Calculated properties

At the PBEsol+D3 level, ordered Al0.5In0.5SiS3 [#149] shows a compression modulus of 44 GPa.
According to PBEsol, ScGeTaO6 [#102] has a compression modulus of 215 GPa.
At the PET-OMat-S (machine-learned potential) level, HfAu4Zn [#216] (lattice fixed to that of HfCu4Zn) shows a compression modulus of 572 GPa.
At the PET-MAD-S 1.6 (machine-learned potential) level, In2BiS4 [#74] (remark: doubtful: it relaxed to a cell whose proportions differ from the given one's by over 8%) shows a compression modulus of 45 GPa.
At the MACE-MPA-0 (machine-learned potential) level, Au2Se [#164] shows a compression modulus of 93 GPa.
At the r2SCAN level, Os4Pd5 [#139] shows a compression modulus of 261 GPa.
According to PET-OMat-S (machine-learned potential), Ag2PdAuSn2 [#129] has a compression modulus of 81 GPa.
At the HSE06 level, Cs2LiBiCl6 [#225] (lattice fixed to that of Cs2LiInCl6) shows a compression modulus of 30 GPa.
According to MACE-MPA-0 (machine-learned potential), V6MoFe [#200] has a compression modulus of 154 GPa.
According to SevenNet-0 (machine-learned potential), HfPdNiAl [P-6m2] has a compression modulus of 159 GPa.
At the SevenNet-l3i5 (machine-learned potential) level, Rh3Co4Ni [#6] shows a compression modulus of 234 GPa.
According to EAM (force field), FePtNi4 [C2/m] has a compression modulus of 188 GPa.
According to BEEF-vdW, Zn3CuO [#221] (lattice fixed to that of Ni3CuO) has a compression modulus of 254 GPa.
According to SevenNet-l3i5 (machine-learned potential), MgHg2Zn3Te6 [#156] has a compression modulus of 37 GPa.
At the rev-vdW-DF2 level, Nb3Te2 [#139] shows a compression modulus of 64 GPa.
According to LDA, Mg2ScN [#166] (lattice fixed to that of Mg2InN) has a compression modulus of 76 GPa.